DFT results

Crystal  Space group  System  Theory  Remark  Distance from Sn to Si (the nearest Si) [Å]  Distance from Sn to Si (the 2nd to 4th nearest Si) [Å]
4H-SiC  P63mc  Sn on C's site, 4H polytype, hexagonal (h) C site, charge +2  PBEsol  rough, as its electronic state depends on the k-points  2.30  2.35